{"formula": "kesterite Cu2ZnSnS4", "case": "Co at the Sn position (CoSn), sublattice concentration 1/5", "xc": "r2SCAN", "a [angstrom]": 5.375, "lattice constant c [angstrom]": 10.77, "average nearest-neighbor distance at the 4-coordinate dopant site [angstrom]": 2.255, "relative variation of the volume per atom [%]": -1.894}
{"formula": "RhGa4 intermetallic", "sg": "P-421c", "case": "(101)-oriented surface, 7.9 Å slab", "xc": "MS-B86bl", "remark": "doubtful: it includes the strain energy of another functional's geometry", "E_surf [J/m2]": 0.50}
{"formula": "Fe3Pt intermetallic", "sg": "I4/mmm", "xc": "MACE-MPA-0 (machine-learned potential)", "remark": "doubtful: it relaxed to a cell whose proportions differ from the given one's by over 8%", "second-order elastic constant C44 [GPa]": 101.3, "ν (Hill average)": 0.395}
{"formula": "Cu2HgSiSe2Te2", "sg": "Fmm2", "xc": "AM05", "ΔHf [eV per atom]": -0.11}